DFT-r2SCAN run on Au1 Co1 O2 (Cmmm, no. 65) finished: volume = 14.3 Å³/atom